Calculated properties

HSE06+D3(BJ) gives a sheet of CaThBr6 (Pmma) (1 layer) (remark: doubtful: a label or description may not fit the structure that was computed) a computed band gap E_g of 3.3 eV.

DFT-PBEsol predicts that the (11-20) FeVSb surface (P63/mmc) (thickness t = 6.5 Å) (remark: doubtful) has a magnetic moment of 0.3 μ_B/atom.

DFT-PBEsol predicts that the (10-11) Ti2Al2BaO8 surface (P-3) (thickness t = 8.2 Å) has a γ_surf of 0.8 J/m2.

DFT-PBEsol gives a neutral C interstitial defect in AuTi3H3 (Pm-3n) (supercell size: 28 atoms, reference: pure elements) a formation energy of 2.0 eV.

DFT-HSE06 predicts that In4Ag4Te7Se (P1) has a computed band gap E_g of 0.7 eV.

DFT-PBEsol predicts that a neutral Zr vacancy (14-fold site) in Zr4Ru5Ga (P4/mmm) (40-atom cell) has a density of states within about 0.4 eV of the Fermi energy of 0.447 states/eV per atom.

DFT-PBEsol predicts that neutral interstitial Pb in Zn2HgPbTe4 (Pmm2) (supercell size: 32 atoms, reference: pure elements) has a formation energy of 1.0 eV.

DFT-r2SCAN predicts that the (001) surface of In2Sn (C2/m) (6.5 Å film) has a γ_surf of 0.3 J/m2.